Simulation summary

formula	space group	system	theory	remark	result	experiment
BNbO4	I41/amd	neutral O interstitial, 36-atom cell, from the pure elements	SevenNet-l3i5+D3(BJ) (machine-learned potential)	-	defect formation energy 2.65 eV	-
molybdenum(001)	-	9.5-Å-thick slab	optB88-vdW	-	density of electronic states g(E) within roughly 0.2 eV on either side of the Fermi level 0.913 states/eV per atom	-
potassium bismuth disulfide	-	thin (11-20)-oriented layer, around 10 angstroms thick, outermost potassium swapped out for rubidium	GGA-PBEsol	-	mean nearest-neighbor separation 2.808 Å; thickness between the outermost atoms 9.004 Å; distance from a substituent to the closest unsubstituted atom of the slab 3.286 Å	-
AlInN2	Cm	oxygen-for-nitrogen substitution (next to 3 Al and 1 In), 1 in every 16, with +1% equibiaxial strain parallel to (10-10) in the ordered crystal's frame	PBEsol+D3	-	calculated widest band gap in the vicinity of the Fermi level 0.696 eV; calculated occupied-unoccupied gap 0.000 eV	Al0.5In0.5N (alloy, wurtzite, P63mc): optical gap 2.56 eV (film, sputtered on sapphire, degenerate n-type 10^20-10^21 cm-3, Burstein-Moss shifted)
NiCo2V3Si3	P3m1	neutral silicon-site vacancy (next to 1 Co and 3 Ni), simulation box of 36 atoms	r²SCAN+rVV10	-	density of electronic states g(E) within roughly 0.4 eV on either side of the Fermi level 0.519 states/eV per atom; spin polarization near EF 29.16 %; total spin magnetic moment of the cell 4.408 μ_B; largest on-site spin moment 1.051 μ_B	-
B1 lead monoselenide(110)	-	13.1-Å-thick slab	GGA-PBEsol	-	electron affinity χ 3.86 eV	PbSe (Fm-3m): electron affinity 4.2 eV
cadmium metastannate	C2/m	-	PBE+D3(BJ)	doubtful: it includes the strain energy of another functional's geometry	formation energy -1.41 eV atom⁻¹	-
indium mononitride	F-43m	neutral indium-site vacancy, N-rich environment, 32 atoms per supercell	GGA-PBE	doubtful: it includes the strain energy of another functional's geometry	defect formation energy 6.11 eV	-
Ru5Mo	P-6m2	cobalt-for-ruthenium substitution (site 3 of 3), doped with 20% cobalt	r²SCAN	-	density of electronic states g(E) within roughly 0.4 eV on either side of the Fermi level 0.886 states/eV per atom; spin polarization near EF -1.64 %; total spin magnetic moment of the cell 1.655 μ_B; largest on-site spin moment 1.672 μ_B	-
Co	Fm-3m	(001) surface, 19.1 Å film	EAM (force field)	-	γ_surf 2.47 J m-2	Co (Fm-3m): mean surface energy 2.282 J/m² (high temperature, near melting point)
Nb4WCN4	P3m1	neutral O interstitial, 40-atom cell, from the pure elements	r²SCAN+rVV10	doubtful: it includes the strain energy of another functional's geometry	defect formation energy 2.21 eV	-
Mg4OF6	P42/nmc	-	DFT-LDA	-	V/N 10.1 Å^3/atom	-
aluminium nitride(110)	Fm-3m	15.7-Å-thick slab	BLYP	doubtful: it includes the strain energy of another functional's geometry	γ_surf 2.64 J m-2	-
W2Ta2CN3	Cmm2	neutral nitrogen-site vacancy (next to 4 Ta and 2 W), supercell size: 32 atoms, reference: pure elements	MACE-MPA-0 (machine-learned potential)	-	defect formation energy 2.36 eV	-
LiFeP	P4/nmm	Cu substituting for Li, 12.5% Cu	GGA-PBEsol	-	density of electronic states g(E) within roughly 0.4 eV on either side of the Fermi level 0.562 states/eV per atom	-
In2MgN2(11-20)	R-3m	10.0-Å-thick slab	GGA-PBE	-	calculated bandgap 0.00 eV	-
GeSi2N4	Cc	neutral N vacancy (site 3 of 4), 28-atom cell, from the pure elements	GGA-PBEsol	doubtful: it includes the strain energy of another functional's geometry	defect formation energy 4.37 eV	-
rutile-type zirconium(IV) oxide	-	-	GGA-PBEsol	-	formation energy -3.48 eV atom⁻¹	ZrO2 (monoclinic, P21/c): formation enthalpy -1100.6 kJ/mol (298 K)
tungstia	Pm-3m	-	GGA-PBEsol	-	aggregate compressional wave velocity VP 7.764 km s⁻¹; S-wave velocity of the polycrystalline material 4.334 km s⁻¹; Debye temperature from elastic constants 600.1 K	WO3 (phase not stated): Debye temperature 380 K (1 to 55 K, calorimetric, heat capacity)
Sn2GePb(11-20)	P3m1	4.6-Å-thick slab	DFT-LDA	-	valence band maximum below the vacuum level 4.76 eV	-
vanadium tribromide	-	nanosheet	WC	-	largest on-site spin moment 1.876 μ_B	-
hexagonal GaInO3(10-10)	P63/mmc	11.5-Å-thick slab	GGA-PBEsol	-	mean nearest-neighbor separation 1.972 Å; distance between the top and bottom atomic planes of the slab 10.77 Å; minimum interatomic distance 1.826 Å	-
Co2Mn(0001)	P-3m1	6.0-Å-thick slab	GGA-PBEsol	doubtful	mean nearest-neighbor separation 2.360 Å; distance between the top and bottom atomic planes of the slab 3.808 Å; minimum interatomic distance 2.360 Å	-
titanium(III) nitride(110)	-	9.0-Å-thick slab	GGA-PBEsol	-	vacuum work function 3.16 eV	TiN (Fm-3m): work function 3.9 eV (device electrode)